crystal	system	functional	maximum restoring force F$_{max}$ on O [eV/Å]	O rise at F$_{max}$ [angstrom]	angle between the flight direction and the surface normal as the O comes clear [°]	tangential kinetic energy of the oxygen atom as it breaks free of the surface [eV]	E$_{kin}$ of the slab at the instant the ejected O clears the surface [eV]	maximum slab-atom displacement d$_{max}$ as the O clears the surface [angstrom]
clean Al(110) surface after addition of 17.8 O/nm²	recoil ejection of O from the surface, kick along the outward normal to the O atom, which has 2 O-Al bonds to the surface and is outermost, 0.90 nm² cell at 0 K, one trajectory after a recoil of 10.77 eV	r2SCAN molecular dynamics	6.67	0.98	14	0.04	0.72	0.43
initially bare Ru(10-10), then modified (added O: 8.7 per nm²)	recoil ejection of O from the surface, kick along the outward normal to the O atom, which has 3 O-Ru bonds to the surface and is outermost, 0.92 nm² cell at 0 K, one trajectory after a recoil of 6.022 eV	r2SCAN molecular dynamics	4.67	0.71	49	0.36	0.10	0.14